First-principles data

compound  system  functional  remark  core-level F 1s binding-energy shift (relative to F bonded to Cl in gaseous ClF3, the mean over its unlike such atoms) [eV]
bare Si(100), with buckled dimers (p(2×2))  F atom (bonded to Si of the surface; one of 3 alike) of reacted ClF3 (split into Cl (on Si) and 3 × F (on Si)), coverage 0.85 per nm²  HSE06 ΔSCF on r²SCAN+rVV10 geometries  not checked against measurements; other products may be lower  -2.71